First-principles data

In2Bi (space group R-3m) | r²SCAN | volume: 29.0 Å³ per atom
iron(III) arsenate (space group I4_1md) | r2SCANh | computed least direct gap: 2.28 eV | density: 5.56 g/cm³; vs observed: FeAsO4 (monoclinic, P21/c): density = 4.32 g/cm³ (single crystal, specific gravity)
ZrNi3 (space group P63/mmc) | GGA-PBE | formation energy: -0.48 eV per atom
KNaBr2 (space group R-3m) | r2SCAN+rVV10 | magnetic moment: 0.00 μB per atom
Ga(OH)F2 (space group Cc) | HSE | computed least direct gap: 6.02 eV
KLaTcO4 (space group P4/nmm) | r²SCAN | computed least direct gap: 0.96 eV
PdSnF8 (space group Imm2) | r2SCAN+rVV10 | density: 5.00 g/cm³ | energy above competing phases: 37 meV/atom | cohesive energy: 3.50 eV/atom
Y12Ni5Ga2 (space group Imm2) | r²SCAN | largest atomic moment: 0.15 μB | magnetisation: 0.02 T | size of the spin polarisation at Fermi level: 6 % | lead of parallel spins over the best other order: 10 meV per magnetic atom